## inverse Heusler Mn₂CoGe, Ni replacing Ge, sublattice concentration 1/8
DFT (PBEsol) results
remark: doubtful: the average over energy may be far from the value at the Fermi level itself, and can even change the other way
electronic DOS in a window of about ±0.4 eV centered on the Fermi energy: 0.825 states/eV per atom
spin polarization near the Fermi level: 41.28 %

## Zr₅Te₄ [I4/m, #87], Lu replacing Zr (7-fold site), sublattice concentration 1/15
HSE06 hybrid DFT results
electronic DOS in a window of about ±0.4 eV centered on the Fermi energy: 0.534 states/eV per atom

## Sr₂Ag₄GaSn₃ [C222, #21], La replacing Sr, sublattice concentration 1/6
r2SCAN+SOC results
electronic DOS in a window of about ±0.4 eV centered on the Fermi energy: 0.431 states/eV per atom

## Ba₅Ga₂Sb [Fmmm, #69], La replacing Ba (4-fold site), sublattice concentration 1/20
DFT (PBEsol) results
electronic DOS in a window of about ±0.4 eV centered on the Fermi energy: 0.945 states/eV per atom